Computed values

CaZnO2 (P3121) was studied in DFT-r2SCAN (remark: signs depend on the cell's orientation), where its second-harmonic coefficient (d11) equals 2.11 pm/V.